Calculated properties

Q: What does OFR2 give for tetragonal Au2Hf [I4/mmm, tetragonal]?
A: The formation energy is -0.59 eV per atom.

Q: What does GGA-PBEsol give for α-CsCl [Pm-3m]?
A: The formation energy is -2.00 eV per atom.
Experiment gives CsCl (Pm-3m) a formation enthalpy of -442.8 kJ/mol, or -2.295 eV/atom (298 K).

Task: estimate the HSEsol result for spinel zinc cobaltite.
Answer: formation energy -1.55 eV per atom

Q: What does SCAN give for W10O29 [P2/m]?
A: The formation energy is -2.27 eV per atom.
Experiment gives it a formation enthalpy of -16200 kJ/mol for W20O58 (monoclinic).

Q: What does optB88-vdW give for trigonal Cd2EuP2 [P-3m1, trigonal]?
A: The formation energy is -0.66 eV per atom.

Task: estimate the MS2 result for monoclinic Ba2B6O13H4 [P21, monoclinic].
Answer: formation energy -2.32 eV per atom

Task: estimate the revPBE+D3 result for orthorhombic Au3Tm [Pmmn, orthorhombic].
Answer: formation energy -0.73 eV per atom

Q: What does r²SCAN give for InSb (indium antimonide)?
A: The formation energy is -0.25 eV per atom.
In experiments on InSb (F-43m), the formation enthalpy is -30.5 kJ/mol, or -0.158 eV/atom (cubic, 298 K).

Task: estimate the HSEsol result for cubic Laves phase LuAl2 [Fd-3m].
Answer: formation energy -0.54 eV per atom

Task: estimate the LAK result for zircon erbium orthovanadate.
Answer: formation energy -3.33 eV per atom

Q: What does revPBE give for filled skutterudite Os4CeP12?
A: The formation energy is -0.61 eV per atom.

Task: estimate the r²SCAN, corrected for spin-orbit coupling result for filled skutterudite Fe4LaSb12.
Answer: formation energy -0.14 eV per atom

Q: What does HSE give for HgF [I4/mmm]?
A: The formation energy is -1.28 eV per atom.
In experiments on it, the formation enthalpy is -246.2 kJ/mol (298 K).

Task: estimate the DFT-LDA result for Ru2VSi [Fm-3m].
Answer: formation energy -0.58 eV per atom

Q: What does r²SCAN-L give for Ag8SiS6 [Pna21] (remark: it relaxed far from the starting structure)?
A: The formation energy is -0.28 eV per atom.

Q: What does r²SCANh give for kesterite Cu2ZnGeS4 [I-4]?
A: The formation energy is -0.61 eV per atom.